a-Hf₀.₇₄Sc₀.₁₉Zr₀.₀₇O₀.₉₉₃N₀.₆₀₈ | r²SCAN+rVV10 (remark: a learned potential made the glass) | gravimetric density 8.527 g/cc | Young's modulus (Y) 156 GPa | ⟨CN_cation⟩ 5.84 | mean nearest-neighbour bond distance 2.124 Å | formation energy -2.94 eV per atom
amorphous Co83P10B7 | r2SCAN meta-GGA (remark: a learned potential made the glass) | gravimetric density 8.316 g/cc | mean coordination number 12.2 | mean nearest-neighbour bond distance 2.461 Å | formation energy -0.0118 eV per atom
a-Si₀.₆B₀.₂₂Al₀.₁₈O₀.₈₈₁N₀.₆₁₂ | r²SCAN+rVV10 (remark: a learned potential made the glass) | gravimetric density 2.562 g/cc | Young's modulus (Y) 130 GPa | ⟨CN_cation⟩ 3.79 | mean nearest-neighbour bond distance 1.660 Å | formation energy -2.06 eV per atom
a-Si₀.₆₈Al₀.₂₆B₀.₀₆O₀.₈₂₆N₀.₆₇₆ | r²SCAN+rVV10 (remark: a learned potential made the glass) | gravimetric density 2.758 g/cc | Young's modulus (Y) 152 GPa | ⟨CN_cation⟩ 4.00 | mean nearest-neighbour bond distance 1.720 Å | formation energy -2.05 eV per atom
amorphous 40.8Ta₂O₅·43.7ZnO·15.5TiO₂ | r²SCAN+rVV10 (remark: a learned potential made the glass) | gravimetric density 7.007 g/cc | Young's modulus (Y) 91.5 GPa | ⟨CN_cation⟩ 5.28 | mean nearest-neighbour bond distance 1.967 Å | formation energy -2.76 eV per atom
a-Ti₃₃Zr₃₃N₃₄ | r2SCAN meta-GGA (remark: a learned potential made the glass) | gravimetric density 5.754 g/cc | mean coordination number 10.4 | mean nearest-neighbour bond distance 2.738 Å | formation energy -1.12 eV per atom
amorphous 54HfO₂·31TiO₂·14.9Al₂O₃ | r²SCAN+rVV10 (remark: a learned potential made the glass) | gravimetric density 6.662 g/cc | Young's modulus (Y) 145 GPa | ⟨CN_cation⟩ 5.78 | mean nearest-neighbour bond distance 2.003 Å | formation energy -3.48 eV per atom
a-Ge₃₅Se₆₅ | a learned potential | specific mass 4.066 g/cc | atomic density (N) 31.90 atoms/nm³ | mean coordination number 2.708